| crystal | space group | method | remark | hole mass (harmonic mean over directions) [m_e] |
|---|---|---|---|---|
| AlBiCl6 | R-3 | r²SCAN | doubtful | 1.414 |